Computed values

Rb4HCl3 in P4/mmm, -1% biaxial strain in the (100) plane / PET-MAD-S 1.6 (machine-learned potential) / E$_{strained}$ − E$_{unstrained}$: 0.666 meV/atom / mean in-plane normal stress in the tension-positive convention: -0.307 GPa
ordered AlAs$_{0.75}$Sb$_{0.25}$ in Pmm2, -2.4% biaxial strain in the (100) plane, other dimensions held / PBE / E$_{strained}$ − E$_{unstrained}$: 14.55 meV/atom / mean in-plane normal stress in the tension-positive convention: -4.010 GPa
ordered MoS$_{0.5}$SeTe$_{0.5}$ in P3m1, -1.5% biaxial strain in the (0001) plane / PET-MAD-S 1.6+D3(BJ) (machine-learned potential) / E$_{strained}$ − E$_{unstrained}$: 5.479 meV/atom / mean in-plane normal stress in the tension-positive convention: -2.885 GPa
ScTe$_2$Sb$_3$Se in R3m, -3% biaxial strain in the (10-10) plane, other dimensions held / PBE / E$_{strained}$ − E$_{unstrained}$: 19.33 meV/atom / mean in-plane normal stress in the tension-positive convention: -3.820 GPa
ordered In$_{0.5}$Ga$_{0.5}$N in P3m1, -1.5% uniaxial strain along [11-20], other dimensions held / MACE-MPA-0 (machine-learned potential) / E$_{strained}$ − E$_{unstrained}$: 1.888 meV/atom / axial stress under uniaxial loading (tensile positive): -2.948 GPa
ordered Ge$_{0.5}$Si$_{0.5}$O$_2$ in I4$_1$md, +2.25% uniaxial strain along [001], other dimensions held / rigid-ion Morse (force field) / E$_{strained}$ − E$_{unstrained}$: 7.870 meV/atom / axial stress under uniaxial loading (tensile positive): 12.11 GPa
ZnCdSeTe in P3m1, +2% biaxial strain in the (11-20) plane, other dimensions held / Stillinger-Weber (force field) / E$_{strained}$ − E$_{unstrained}$: 8.768 meV/atom / mean in-plane normal stress in the tension-positive convention: 2.423 GPa
HfSSe in P3m1, +1% biaxial strain in the (0001) plane, other dimensions held / LDA / E$_{strained}$ − E$_{unstrained}$: 2.360 meV/atom / mean in-plane normal stress in the tension-positive convention: 1.693 GPa